We ran LDA on the (010) surface of TaNbCo2 (space group P21/m) (5.9 Å film) and found that its near-Fermi-level density of states (DOS, window half-width ≈ 0.2 eV) is 1.159 states/eV per atom.

We ran HSE06 on BaNbRhAs2 (space group I-4m2, tetragonal) and found that its near-Fermi-level density of states (DOS, window half-width ≈ 0.2 eV) is 0.387 states/eV per atom.

When ScZrRh2(110) surface (space group Fm-3m, cubic) (11.4 Å film) is calculated with PBEsol, the near-Fermi-level density of states (DOS, window half-width ≈ 0.2 eV) is 0.567 states/eV per atom.

When YSc2Pd4In (space group R-3m, rhombohedral) is calculated with PBEsol, the near-Fermi-level density of states (DOS, window half-width ≈ 0.2 eV) is 0.551 states/eV per atom, the arithmetic mean of the Voigt and Reuss shear moduli is 34.09 GPa, the Young's modulus E in the Hill approximation is 93.42 GPa, the elastic stiffness constant C11 is 173.9 GPa, the elastic stiffness constant C12 is 100.1 GPa and the elastic stiffness constant C13 is 90.43 GPa.

We ran PBEsol on the (110) surface of Ca2MgAu (space group P4/mmm) (10.2 Å film) (remark: doubtful) and found that its near-Fermi-level density of states (DOS, window half-width ≈ 0.2 eV) is 0.800 states/eV per atom.

We ran r²SCAN+D3(BJ)-ATM on MgSc4Ag5(101) surface (space group P4/mmm, tetragonal) (9.8 Å film) and found that its near-Fermi-level density of states (DOS, window half-width ≈ 0.2 eV) is 0.822 states/eV per atom.

When ZrWMoN2(010) surface (space group Cc, monoclinic) (5.2 Å film) is calculated with TM, the near-Fermi-level density of states (DOS, window half-width ≈ 0.2 eV) is 0.498 states/eV per atom.

When Ta4NbMo5 (space group P4/mmm, tetragonal) is calculated with optB88-vdW, the near-Fermi-level density of states (DOS, window half-width ≈ 0.2 eV) is 0.678 states/eV per atom.